First-principles data

- rhombohedral Cl1 Cu1 O2 Ra2 [R-3m]: r2SCAN+rVV10 electron effective mass 0.59 electron masses
- orthorhombic Al1 O4 V1 [Cmcm]: r2SCAN electron effective mass 4.90 electron masses
- rhombohedral I3 Y1 [R-3]: r2SCAN+rVV10 electron effective mass 1.60 electron masses
- SrPb2MnCl8 [P2/m]: r2SCAN+U+rVV10 electron effective mass 0.93 electron masses
- monoclinic Ag1 Mo1 O4 Rb1 [P21/m]: r2SCAN electron effective mass 2.50 electron masses
- hureaulite (Mn5(HPO4)2(PO4)2·4H2O): r2SCAN+U electron effective mass 0.49 electron masses
- monoclinic Co2 Pd1 Rb2 S4 [C2/m]: r2SCAN electron effective mass 2.00 electron masses
- BaSrTiSe4 [P21/m]: r2SCAN+rVV10 electron effective mass 1.60 electron masses